Simulation summary

r2SCAN+rVV10 predicts that P63/mmc MnSb(10-10) on Pm-3m BaZrO3(110) (remark: this method failed a lab check: work of separation) has an interfacial work of separation of 0.995 J m-2.
r2SCAN+rVV10 with HSE06 band edges gives Fm-3m Mg2Si(111) on Fm-3m Li2S(110), fit 2 a valence band step from Li$_2$S to Mg$_2$Si of 2.57 eV and a conduction band step from Li$_2$S to Mg$_2$Si of -1.22 eV.
r2SCAN with HSE06 band edges predicts that the SiGe(001)/Ga interface has an n-type Schottky barrier of 0.867 eV and a p-type Schottky barrier of 0.168 eV.
DFT-r2SCAN predicts that the ZnTe(110)/Hf interface has an interfacial energy σ of 0.437 J m-2.